| Compound | Symmetry | Case | Method | Remark | Result |
|---|---|---|---|---|---|
| wurtzite BeO | P63mc | -1.5% uniaxial strain along [0001] | SevenNet-l3i5 (machine-learned potential) | - | E_strained − E_unstrained 2.169 meV/atom; uniaxial stress σ (positive in tension) -6.635 GPa |
| SrHfB4C4 | P4/m | - | PET-OMAD-S (machine-learned potential) | - | lowest Γ-point phonon frequency excluding acoustic modes (imaginary reported as negative) 109.0 cm-1 |
| Ta3Ge | Pm-3n | with the lattice vectors of V3Ge | optB88-vdW | - | D(E) averaged from about 0.2 eV below to about 0.2 eV above E_F 0.914 states/eV per atom |
| Sr5Ni2Cr3O14 | C2/m | - | r2SCAN | - | magnetization M 0.17 μB/atom |
| Ti3Mo3Al2C4 | P-3m1 | at 8 GPa | PBEsol | doubtful: the average over energy may be far from the value at the Fermi level itself, and can even change the other way | D(E) averaged from about 0.4 eV below to about 0.4 eV above E_F 0.425 states/eV per atom |
| Fe3Ni3C2 | C2 | -4.5% uniaxial strain along [001] | PBEsol | - | cell parameter a 7.931 Å; b-axis length 4.651 Å; unit-cell edge length c 4.112 Å; D_calc 8.050 g/cm³; average nearest-neighbor distance ⟨d_NN⟩ 1.874 Å; shortest bond length from Fe to its first coordination sphere 1.875 Å |
| In3Ga2AlAs6 | Cm | - | PBEsol | - | formation energy -0.25 eV/atom |
| CdHgZn2S4 | P3m1 | -2% equibiaxial strain in (0001) | PBE | - | calculated minimum direct energy gap 0.623 eV |